DFT results

Task: estimate the GGA-PBEsol result for a free-standing 2D crystal of ordered Al$_{0.25}$Ga$_{0.75}$Te$_{0.5}$Se$_{0.5}$.
Answer: E$_{form}$ -0.40 eV atom⁻¹